Relaxed structures from a DFT study of these cases:
- the reaction Hf(CH3COO)3* + Cl* + CH3COOH(g) → Hf(CH3COO)4* + HCl(g) at a top Hf atom (originally bonded to 4 O and 3 Cl) on chlorinated monoclinic HfO2(-111), with 9.2 Cl per nm²
- the reaction Hf(CH3COO)4* → Hf vacancy + Hf(CH3COO)4(g) at a top Hf atom (originally bonded to 4 O and 3 Cl) on chlorinated monoclinic HfO2(-111), with 9.2 Cl per nm²
- the reaction Hf* + 4 Cl* → Hf vacancy + HfCl4(g) at a top Hf atom (originally bonded to 4 O and 3 Cl) on chlorinated monoclinic HfO2(-111), with 9.2 Cl per nm²
- the reaction Hf* + 4 Cl* + 4 CH3COOH(g) → Hf vacancy + Hf(CH3COO)4(g) + 4 HCl(g) at a top Hf atom (originally bonded to 4 O and 3 Cl) on chlorinated monoclinic HfO2(-111), with 9.2 Cl per nm²
- a top Hf atom (originally bonded to 4 O and 3 Cl) carrying 3 CH3COO (the surface has 3 Cl fewer) on chlorinated monoclinic HfO2(-111), with 9.2 Cl per nm²
- a top Hf atom (originally bonded to 4 O and 3 Cl) carrying 4 CH3COO (the surface has 4 Cl fewer) on chlorinated monoclinic HfO2(-111), with 9.2 Cl per nm²

They can include metastable forms and reference structures, such as a clean host or a free molecule. Learned potentials proposed many of the starting structures, and made any amorphous part.

A slab (C8Cl20H12Hf36O68), relaxed in r2SCAN+rVV10 with the first 42 atoms held:
144
Lattice="11.8704 0 0 -4.9449 11.0328 0 0 0 30" pbc="T T F"
Cl 4.511 2.11 6
Cl -1.092 5.788 6.001
Cl 5.171 9.465 6
Cl -0.351 2.509 6.469
Cl 5.913 6.187 6.468
Cl 0.31 9.863 6.469
Cl 7.944 3.608 6.684
Cl 2.34 7.286 6.684
Cl -3.265 10.963 6.684
Cl 7.888 0.628 6.99
Cl 2.283 4.305 6.99
Cl -3.322 7.982 6.99
O 10.39 0.469 8.192
Hf 9.594 2.335 8.177
O 4.785 4.146 8.191
Hf 3.989 6.012 8.177
O -0.821 7.824 8.192
Hf -1.616 9.69 8.177
Hf 3.752 2.41 8.281
Hf -1.853 6.087 8.281
Hf 4.413 9.765 8.281
O 4.139 0.48 8.472
O -1.466 4.158 8.473
O 4.799 7.835 8.473
Hf 6.124 0.074 8.667
Hf 0.519 3.752 8.666
Hf 6.784 7.429 8.666
O 1.78 2.051 8.759
O 8.045 5.729 8.76
O 2.44 9.406 8.759
Hf 0.452 0.42 8.874
Hf 6.717 4.098 8.874
Hf 1.112 7.775 8.874
O 5.896 2.092 9.122
O 0.29 5.77 9.121
O 6.556 9.447 9.121
O -0.585 2.196 9.509
O 5.681 5.873 9.509
O 0.076 9.551 9.509
O 8.383 2.891 9.671
O 2.777 6.569 9.671
O -2.828 10.246 9.671
O 3.765 2.93 10.382
O -1.873 6.593 10.397
O 4.448 10.292 10.407
O 6.635 0.196 10.742
O 1.009 3.848 10.734
O 7.279 7.548 10.75
O 0.244 0.292 11.005
O 6.499 3.968 10.975
O 0.881 7.646 10.993
Hf 5.454 2.014 11.252
Hf -0.176 5.702 11.274
Hf 6.106 9.369 11.291
O 4.2 0.403 11.44
O 4.846 7.764 11.414
O -1.422 4.089 11.485
Hf -0.267 2.312 11.626
Hf 5.98 5.972 11.56
Hf 0.391 9.653 11.622
Hf 8.518 3.492 11.712
Hf 2.91 7.168 11.717
Hf -2.669 10.831 11.671
O 4.064 5.366 11.816
O -1.555 9.046 11.827
O 9.674 1.694 11.859
Hf 8.414 0.07 11.975
Hf 2.827 3.765 11.978
Hf -2.789 7.408 12.007
O 1.786 1.851 12.336
O 2.444 9.201 12.27
O 7.924 5.532 12.386
O 7.25 1.933 12.504
O 1.585 5.563 12.451
O -3.967 9.267 12.543
O 4.51 2.801 12.841
O -1.124 6.537 12.893
O 5.155 10.133 12.942
O -0.126 2.805 13.638
O 0.501 10.124 13.609
O 8.87 3.629 13.815
O 3.034 7.258 13.771
O -2.326 10.968 13.763
Cl 5.698 6.657 13.976
O 3.079 11.009 14.126
O 2.703 3.905 14.192
O -3.225 7.341 14.193
Hf 1.478 1.667 14.424
Hf 2.194 9.024 14.427
O 6.479 3.81 14.546
O 0.22 0.101 14.581
Hf 7.654 2.003 14.613
Hf 7.786 5.374 14.594
Hf 1.848 5.759 14.574
Hf -3.41 9.383 14.6
O 0.823 7.569 14.833
Hf 4.592 3.124 14.892
O 0.024 5.104 14.946
Hf 5.117 10.676 14.934
O 9.733 1.577 14.954
Hf -1.132 6.936 15.026
O -1.472 8.957 14.958
O 5.759 1.402 15.104
Hf -1.35 3.551 15.116
Hf -0.647 10.883 15.106
O 3.291 1.652 15.336
O -2.33 5.312 15.539
O 3.808 9.095 15.715
Cl 6.646 8.79 16.097
O 1.02 9.957 16.22
O 2.455 5.838 16.518
O 7.002 5.85 16.475
Cl 0.429 2.556 16.632
Cl 8.297 2.973 16.878
Cl -2.613 10.551 16.879
Cl 4.601 3.688 17.255
O 5.166 6.774 17.295
C 6.252 6.131 17.445
Cl 9.917 0.048 17.539
Cl -0.92 7.215 17.468
C 1.351 10.164 17.464
Hf 4.234 8.607 17.678
H 5.087 0.884 17.757
C 2.336 6.104 17.756
O 2.362 9.674 17.969
O 2.792 7.17 18.238
H 0.619 5.039 18.325
C 0.458 11.018 18.296
H 2.134 4.16 18.535
H -0.434 10.439 18.546
C 1.656 5.133 18.649
H 7.126 4.73 18.765
C 6.71 5.734 18.807
O 6.026 8.66 18.971
H 7.511 6.423 19.089
H 5.921 0.273 19.206
H 5.9 5.798 19.529
H 1.692 5.475 19.679
O 4.083 9.052 19.852
C 5.337 8.95 20
H 6.638 10.058 21.226
C 6.002 9.175 21.312
H 6.654 8.332 21.542
H 5.268 9.321 22.099
